First-principles data

gaseous Zr(NMe2)3(O2CH), name: tris(dimethylamido)(formato)zirconium / ωB97M-V//ωB97X-D3(BJ) / N 2p character of the vertically ionized orbital 67 % / H 1s character of the vertically ionized orbital 17 % / Zr 4d character of the vertically ionized orbital 10 % / r_rms of the orbital vacated on vertical ionisation 1.6 Å
gaseous AlCl2(hmds), name: (bis(trimethylsilyl)amido)dichloroaluminium / ωB97M-V//ωB97X-D3(BJ) / N 2p character of the vertically ionized orbital 61 % / C 2p character of the vertically ionized orbital 25 % / Cl 3p character of the vertically ionized orbital 4 % / r_rms of the orbital vacated on vertical ionisation 2.0 Å